CuTi12N10 (space group P2/m) was studied in r²SCAN, where its net moment equals 0.0 μB per atom. Within r2SCANh, tetragonal B8 Nb7 O32 Pa1 (space group I-42m, No. 121) is found to have a net moment of 0.0 μB per atom. Within r2SCAN+rVV10, Nb2WO8 (space group Pmmn) is found to have a net moment of 0.0 μB per atom. Within r²SCAN, LuSn2NbO6 (space group R3) is found to have a net moment of 0.0 μB per atom. Within r²SCAN, orthorhombic La1 Pd3 Si1 (space group Imma, No. 74) is found to have a net moment of 0.0 μB per atom. Within r²SCAN, rhombohedral Li1 O2 Y1 (space group R-3m, No. 166) is found to have a net moment of 0.0 μB per atom. Within r²SCAN, triclinic Ca1 Hf4 O9 (space group P-1, No. 2) is found to have a net moment of 0.0 μB per atom. TaNi5Pb2 (space group I4/mmm) was studied in r²SCAN, where its net moment equals 0.0 μB per atom. tetragonal Co2 Fe1 Ni2 Zn1 (space group P4/mmm, No. 123) was studied in r²SCAN, where its net moment equals 0.0 μB per atom. orthorhombic As1 Pd30 Zn4 (space group Pmmm, No. 47) was studied in r²SCAN, where its net moment equals 0.0 μB per atom. Within r²SCAN, tetragonal Co1 Fe4 Sn4 (space group I4/m, No. 87) is found to have a net moment of 0.0 μB per atom. Within r²SCAN, Ti3CN (space group P3112) is found to have a net moment of 0.0 μB per atom.